Computed values

At the r²SCAN+rVV10 with HSE06 band edges level, a cubic Cu(100)/orthorhombic CoAsS(100) Schottky contact, lattice match 4 (remark: this method failed a lab check: a barrier's change between two metals on one substrate) shows a Schottky barrier to the conduction band of 0.787 eV and a Schottky barrier to the valence band of 0.998 eV. At the r²SCAN+rVV10 with HSE06 band edges level, a cubic LiTl(110)/cubic La2O3(110) Schottky contact (remark: this method failed a lab check: a barrier's change between two metals on one substrate) shows a Schottky barrier to the conduction band of 1.25 eV and a Schottky barrier to the valence band of 3.66 eV. According to r²SCAN+rVV10 with HSE06 band edges, a cubic Ta(110)/tetragonal Ba2ZnN2(001) Schottky contact, lattice match 3 (remark: this method failed a lab check: a barrier's change between two metals on one substrate) has a Schottky barrier to the conduction band of 0.128 eV and a Schottky barrier to the valence band of 1.06 eV. At the r²SCAN+rVV10 with HSE06 band edges level, a cubic NbN(100)/monoclinic SrGeO3(10-1) Schottky contact (remark: this method failed a lab check: a barrier's change between two metals on one substrate) shows a Schottky barrier to the conduction band of 0.496 eV and a Schottky barrier to the valence band of 4.77 eV.